* hydroxyl-covered (0001) face of alpha-Al2O3 with 15.3 bridged OH groups/nm², band of the Si-N stretch of N bonded to two C and Si (one mode per cell) at the reacting site after the step O-H* + SiMe2(NMe2)2 → O-SiMe2(NMe2)* + HNMe2, supercell cross-section 1.4 nm²: DFT (PBEsol) (remark: such values missed their lab check in r2SCAN+rVV10; the product may have lower forms) harmonic vibrational frequency 601 1/cm
* clean (-111) facet of m-HfO2, band of the Si-O stretch of O bonded to two Hf and Si (mixed with the skeletal bend at Si bonded to three C and O; one mode per cell) at the reacting site after the step SiMe3(NMe2) → SiMe3* + NMe2*, supercell cross-section 1.3 nm²: DFT (PBEsol) (remark: such values missed their lab check in r2SCAN+rVV10; the product may have lower forms) harmonic vibrational frequency 861 1/cm
* silicon (001) (clean, 2x1 reconstruction), band of the umbrella of SnH3 bonded to Si (one mode per cell) at the reacting site after the step SnH4(g) → SnH3* + H* (at the two atoms of one dimer (bare Si and bare Si)), supercell cross-section 2.4 nm²: rev-vdW-DF2 (remark: the product may have lower forms) harmonic vibrational frequency 619 1/cm
* α-cristobalite SiO2(101) with 4.9 single silanols per nm², band of the skeletal bend at N bonded to two C and Hf (mixed with the Hf-N stretch of N bonded to two C and Hf; rock of CH3 bonded to N; one mode per cell) at the reacting site after the step O-H* + HfCp(NMe2)3 → O-Hf(C5H5)(NMe2)2* + HNMe2, 1.6 nm² cell: rev-vdW-DF2 (remark: such values missed their lab check in r2SCAN+rVV10; the product may have lower forms) harmonic vibrational frequency 479 1/cm
* β-Si3N4(0001) with 6.0 F and 6.0 NH per nm², band of the N-H stretch of NH bonded to two Si (9 modes per cell), supercell cross-section 1.5 nm²: r2SCAN+rVV10 (remark: such values missed their lab check in r2SCAN+rVV10) intensity-weighted mean harmonic frequency 3532 1/cm, anharmonic vibrational frequency in the Morse approximation 3376 1/cm, harmonic frequency ω of the deuterated analog (D for H) 2581 1/cm